Calculated properties

Crystal & System & Method & Remark & Result \\
\hline
InAs (space group F-43m) doped with 2.8×10²⁰ cm⁻³ S occupying 1.56% of the As sublattice & periodic dopant array, charge state q = 0, cell fixed to the undoped r2SCAN+rVV10 lattice, no SOC & DFT-r2SCAN & not checked against measurements & Fermi energy measured from the bottom of the conduction band for rigid filling of the undoped host bands with as many electrons 1.201 eV; rigid-band density of states at the Fermi level of the undoped host at the same electron concentration 1.8e+21 per eV per cm³ \\
La-doped InGaZnO4 (R3m, 25% of Zn sites substituted, 3.1×10²¹ cm⁻³) & Ga/Zn layer-ordered crystal, periodic neutral dopants, pristine r2SCAN cell, no SOC & TASK on r²SCAN geometries & not checked against measurements & Fermi level relative to the conduction band minimum of the undoped host at the same electron concentration with a jellium background 1.933 eV \\
heavily As-doped 4H-SiC (P6_3mc) with 6.25% substitution on the Si sublattice (3.0×10²¹ cm⁻³) & charge-neutral periodic doping, quasicubic site bonded to 4 carbon atoms, cell fixed to the undoped r2SCAN lattice, dopant site symmetry 3m, no spin-orbit interaction & TASK on r²SCAN geometries & not checked against measurements; another form is close in energy, and other methods may prefer it; the band is ill-defined at some k-points; the Fermi level is uncertain & Fermi level position above the CBM 0.435 eV \\
P63mc ZnO containing 1.2×10²¹ cm⁻³ of Zr_Zn substitutional defects (2.78% of Zn sites) & periodically repeated neutral dopants, lattice constants fixed at the undoped r2SCAN values, no SOC & LAK on r²SCAN geometries & not checked against measurements & Fermi level position above the CBM 1.599 eV \\